Calculated properties

Task: estimate the DFT-HSE06 result for the (010) face of monoclinic GeSi₂N₄ (space group P2₁/m) (5.9-Å-thick slab).
Answer: calculated energy gap 2.9 eV

Task: estimate the PBE+D3(BJ) result for In substituting for Sn in ZrSnS2Se2 (space group P3m1) (1 in 4) (remark: doubtful).
Answer: lattice parameter c 11.83 angstrom and relative change in volume per atom -0.341 %

Q: What does DFT-PBEsol give for the (010) surface of RuIrGe2 (space group Pmn21) (17.6 Å film)?
A: The work function is 4.8 eV.

Task: estimate the DFT-PBEsol result for the (001) surface of marcasite FeTe2 (space group Pnnm) (5.8 Å film) (remark: doubtful).
Answer: electronic DOS in a window of about ±0.2 eV centered on the Fermi energy 1.248 states/eV per atom

Q: What does DFT (LDA) give for a 2D slab of monoclinic ordered SnS₁.₅Se₀.₅ (space group Cm) (N = 2 layers) (remark: doubtful)?
A: The electron affinity (EA) is 5.5 eV.

Task: estimate the r²SCAN+rVV10 result for the (010) face of monoclinic Pt₃Se₄Te₂ (space group C2/m) (5.8-Å-thick slab).
Answer: electronic DOS in a window of about ±0.2 eV centered on the Fermi energy 0.594 states/eV per atom

Task: estimate the DFT-PBEsol result for the (110) face of monoclinic Mo₆C₅ (space group C2/m) (8.8-Å-thick slab).
Answer: work function 4.1 eV

Task: estimate the DFT-PBE result for the (112̄0) face of trigonal In₂NP (space group P3m1) (3.8-Å-thick slab).
Answer: electron affinity (EA) 3.6 eV

Q: What does MACE-MPA-0 (machine-learned potential) give for P_S (next to 5 Pb and 1 Sn) in triclinic SnPb₅S₃Se₃ (space group P1) (on 1 of 6 sublattice sites)?
A: The substitution energy is 1.5 eV.

Task: estimate the DFT-PBEsol result for trigonal InCuSSe (space group P3m1).
Answer: cell volume per atom 23 Å³ per atom

Q: What does DFT-PBE give for Al3In2P3Sb2 (space group Cm)?
A: The CBM effective mass is 0.09 m_e.

Q: What does DFT-PBE give for the (001) face of B20 ruthenium monosilicide (9.4-Å-thick slab)?
A: The work function is 4.5 eV.

Q: What does SevenNet-0 (machine-learned potential) give for Ga2AlAsSb2 (space group I-4m2) (remark: without LO-TO splitting)?
A: The maximum zone-center phonon frequency (no LO-TO splitting) is 206 1/cm.

Task: estimate the DFT-PBEsol result for neutral Vac_Nb in rocksalt niobium(IV) carbide (54-atom host supercell, C-rich regime) (remark: doubtful).
Answer: formation enthalpy 3.4 eV

Q: What does DFT-HSE06 give for the (112̄0) face of trigonal Ga₂NAs (space group P3m1) (9.0-Å-thick slab)?
A: The calculated energy gap is 1.0 eV.

Task: estimate the revTPSS result for the (010) face of hexagonal PbTe (lead(II) telluride) (space group P6₃/mmc) (15.5-Å-thick slab).
Answer: E_vac − E_VBM 4.7 eV
In the lab, PbTe (Fm-3m) shows an ionisation energy of 5 eV (photoemission threshold).